Simulation summary

Q: What does LDA give for Sr2Mg2SiGe (Pmc21)?
A: The E<sub>f</sub> is -0.5 eV atom⁻¹.

Q: What does MACE-MPA-0 (machine-learned potential) give for Li<sub>2</sub>MgCdAs<sub>2</sub> (P-4m2, No. 115)?
A: The E<sub>f</sub> is -0.6 eV atom⁻¹.

Task: estimate the rSCAN result for CsSiSe3 (P-1) (remark: doubtful: it includes the strain energy of another functional's geometry).
Answer: E<sub>f</sub> -0.8 eV atom⁻¹

Task: estimate the GGA-PBEsol result for trigonal Cd6SSeTe4 (P3m1, trigonal).
Answer: E<sub>f</sub> -0.4 eV atom⁻¹

Q: What does HSE give for Ge<sub>11</sub>Sn<sub>5</sub> (P3m1, No. 156) (remark: doubtful: it includes the strain energy of another functional's geometry)?
A: The E<sub>f</sub> is 0.1 eV atom⁻¹.

Task: estimate the SevenNet-0 (machine-learned potential) result for Ag3H2F (I4/mmm).
Answer: E<sub>f</sub> -0.1 eV atom⁻¹

Q: What does OFR2 give for CaLaPdZn (Amm2) (remark: doubtful: it includes the strain energy of another functional's geometry)?
A: The E<sub>f</sub> is -0.5 eV atom⁻¹.

Task: estimate the RPA@r²SCAN result for gallium niobate (Pnc2, No. 30).
Answer: E<sub>f</sub> -2.5 eV atom⁻¹